DFT results

phonons at Γ and the response to a field (r2SCAN) run on Ge3O3N2 (Cmc21), temperature: 300, bands: hse06, carriers: electrons, doping: 19 finished: relative permittivity εr (static, AMSET input) = 6.6, effective phonon energy for polar optical scattering = 60 meV
an independent-particle absorption spectrum (r2SCAN+rVV10, shifted to HSE06's gap) run on Cu2HgSiTe2Se2 (C2) finished: calculated energy of the absorption threshold above the fundamental gap = 0.08 eV, optical anisotropy Δn (589 nm) = 0.128, n(589 nm) = 3.68
r²SCAN run on ScZr5Be2B10 (Amm2) finished: shear modulus = 210 GPa, Young modulus = 474 GPa
r2SCAN, with independent particles run on La3NiRh2P3 (P63/mmc) finished: 248 nm k value of the film = 1.69, real part of the film's complex refractive index at 248 nm = 2.27
GGA-PBEsol run on ZrZn3 (P63/mmc) finished: ρ = 7.61 g cm⁻³, formation energy with respect to competing phases = -18 meV per atom, DOS at EF = 0.44 per eV per atom
Boltzmann equation in PET-OMat, on a structure that the potential relaxed and DFT didn't run on Co3Mn7O11 (P21), temperature: 300 finished: MFP below which phonons contribute 50% of κ_lat at room temperature (ML potential, BTE) = 20.5 nm, aa component of the lattice thermal conductivity tensor at room temperature (phonon Boltzmann equation, ML interatomic potential) = 2.13 W/m-K, MLIP-based phonon thermal conductivity in the b direction at room temperature from Boltzmann transport theory = 3.17 W/m-K, κL along c at room temperature (MLIP-BTE) = 2.73 W/m-K
r2SCAN+U run on Cs3NiO3 (P21/c), temperature: 300 (remark: without scattering by spins) finished: largest eigenvalue of κ_lat (r2SCAN+U, phonon BTE, T = 300 K) = 0.59 W/m-K, orientation-averaged κph at room temperature with all elements monoisotopic (Boltzmann transport, r2SCAN with a Hubbard U correction) = 0.50 W/m-K, a-axis lattice thermal conductivity κ_lat at room temperature (r2SCAN+U, phonon BTE) = 0.51 W/m-K, lattice contribution to the thermal conductivity along b at room temperature (Peierls–Boltzmann equation, r2SCAN with a Hubbard U correction) = 0.46 W/m-K, c-axis lattice thermal conductivity at room temperature from the Boltzmann transport equation with r2SCAN+U = 0.47 W/m-K
r2SCAN+U+rVV10 run on vanadium pentoxide (Cmm2) finished: ΔHf = -2.23 eV/atom; vs measured: V2O5 (Pmmn): formation enthalpy = -2.31 eV/atom (298 K)
r2SCAN+U run on BaCr2O4 (Pmmn) finished: mean free path at which the normalized cumulative κph reaches 0.5 at 600 K in r²SCAN+U BTE calculations = 10.3 nm, r2SCAN+U BTE 4ph share of heat-carrying phonon scattering at T = 600 K = 7.5 %
HSE run on ZnTiMoO6 (R3) finished: calculated bandgap = 4.53 eV
PBE0 run on calcium chloride (Fm-3m) finished: static k value = 9.8; vs measured: CaCl2 (deformed rutile, Pnnm): static permittivity = 10.5
r²SCAN run on tantalum carbide (P63/mmc), (20-23)-oriented surface finished: surface energy per unit area = 2.70 J m-2; vs measured: TaC (phase not stated): mean surface energy = 1.29 J/m² (1373 K)
r2SCAN+U run on MgNiO2 (P4/nmm) (remark: without scattering by spins) finished: a-axis lattice thermal conductivity κ_lat at room temperature (r2SCAN+U, phonon BTE) = 35.33 W/m-K, lattice contribution to the thermal conductivity along b at room temperature (Peierls–Boltzmann equation, r2SCAN with a Hubbard U correction) = 35.33 W/m-K, c-axis lattice thermal conductivity at room temperature from the Boltzmann transport equation with r2SCAN+U = 22.82 W/m-K, largest eigenvalue of κ_lat (r2SCAN+U, phonon BTE, T = 300 K) = 35.33 W/m-K, orientation-averaged κph at room temperature with all elements monoisotopic (Boltzmann transport, r2SCAN with a Hubbard U correction) = 32.58 W/m-K
r²SCAN run on CaLaRu (P4/mmm), (114)-oriented surface finished: electron work function = 2.68 eV
r2SCAN+rVV10 run on Tl4GaSi3Te9 (R-3m) finished: ΔHf = -0.16 eV/atom
r²SCAN run on Si7As5 (P2/m), (201)-oriented surface finished: surface energy per unit area = 0.36 J m-2
r²SCAN run on LiCa4GaAs4 (P21) finished: shear modulus = 31 GPa, Young modulus = 75 GPa
OFR2 run on FeCo2Be (Fm-3m) finished: maximum atomic magnetic moment μ_max = 2.51 μB, saturation magnetization = 1.31 T, magnitude of the spin polarization at the Fermi level = 16 %, energy gain of the FM state over the most stable alternative spin configuration = 117 meV per magnetic atom
r²SCAN run on Pt5P5HS5Cl2 (Cc) finished: shear modulus = 23 GPa, Young modulus = 58 GPa
HSE run on suredaite (PbSnS3), carriers: electrons finished: smallest principal electron effective mass (HSE06) = 0.33 m_e, HSE06 electron effective mass along the heaviest direction = 3.78 m_e, n-type DOS effective mass md* at the HSE06 level = 1.34 m_e, assured electron density-of-states effective mass (HSE06) = 1.28 m_e, n-type Fermi surface complexity factor Nv*K* from HSE06 = 4, assured electron Fermi-surface complexity factor Nv*K* at the HSE06 level = 3.8
HSEsol run on BaHfP2 (I-42d) finished: calculated minimum direct band gap = 1.92 eV, calculated band gap including spin-orbit coupling = 1.53 eV, ρ = 5.41 g cm⁻³, formation energy with respect to competing phases = 299 meV per atom
r2SCAN+U run on WOF2 (I4/mcm) (remark: the magnetic order is undecided) finished: net magnetization = 0.50 μB per atom
r²SCAN run on SrAc2Si2O8 (R-3m) finished: high-frequency dielectric constant = 3.57
r²SCAN run on Ca2TiGeO6 (R3), (0001)-oriented surface finished: surface energy per unit area = 0.98 J m-2
rVV10 run on In2MoS2 (P63/mmc) finished: volume per atom = 22.9 Å^3/atom
r²SCAN run on K3In3Ge12Si8 (Pm-3n), temperature: 300 finished: κph ∥ c (300 K, BTE, r2SCAN) = 4.37 W/m-K
r²SCAN run on KAuO2 (Pmmm), (100) surface finished: surface energy per unit area = 0.29 J m-2
HSE06+D3 run on NaMgH3 (Pnma) finished: calculated minimum direct band gap = 5.45 eV, ρ = 1.60 g cm⁻³
r²SCAN run on CaMg2P2 (Pnma) finished: ρ = 2.25 g cm⁻³, formation energy with respect to competing phases = 152 meV per atom, E_coh = 3.46 eV/atom
phonons at Γ and the response to a field (r2SCAN) run on NaCu3TiSe4 (P-43m), temperature: 300, bands: hse06, carriers: electrons, doping: 19 finished: relative permittivity εr (static, AMSET input) = 7.2, effective phonon energy for polar optical scattering = 29 meV
Boltzmann equation in r2SCAN run on CaGeO3 perovskite (Pnma) finished: relative coherence contribution to the lattice thermal conductivity at room temperature (BTE, r2SCAN) = 9.28 %, anisotropy factor κ_lat(max)/κ_lat(min) at room temperature from the BTE with the r2SCAN meta-GGA = 1.11, lattice thermal conductivity along the least conductive direction at room temperature (r2SCAN) = 8.40 W/m-K, average relative linewidth ⟨Γ/ω⟩ at room temperature from the r2SCAN phonon Boltzmann equation = 2.06 %, r2SCAN BTE lattice thermal conductivity at room temperature, averaged over x, y and z = 8.84 W/m-K
r2SCAN+rVV10 run on Rb2As3 (Fmmm) finished: frequency of the lowest-lying optic mode at the zone centre = 21 cm-1, highest optical phonon frequency for q → 0 including the nonanalytic term = 287 cm-1